Calculated properties

| Compound | Case | Method | Effective coordination number of cerium | Average bond length lav of Ce [angstrom] | Effective coordination number of hafnium | Average bond length lav of Hf [angstrom] | Effective coordination number of zirconium | Average bond length lav of Zr [angstrom] |
|---|---|---|---|---|---|---|---|---|
| Ce-doped polar orthorhombic Hf0.5Zr0.5O2 (Pca2₁) with Ce on 12.5% of cation sites | clamped to the polar phase's (111) plane at -2% biaxial strain, in its own lowest orientation, one quasi-random Hf14Zr14Ce4O64 cell | r²SCAN+rVV10 | 6.8 | 2.260 | 6.7 | 2.123 | 6.7 | 2.136 |